Computed values

Q: What does r2SCAN+rVV10 give for a randomly mixed alloy of In2Se2.778O0.222 (P61, hexagonal)?
A: The mixing energy is 14.4 meV/atom, the interaction parameter is 0.350 eV per shared site, the density is 5.39 g/cm³ and the volume above Vegard's law is -0.2 %.

Q: What does r2SCAN+rVV10 give for a randomly mixed alloy of CuAlxGa1−xTe2 (x = 0.375) (I-42d, tetragonal)?
A: The mixing energy is 0.5 meV/atom, the interaction parameter is 0.008 eV per shared site, the density is 5.74 g/cm³ and the volume above Vegard's law is 0.0 %.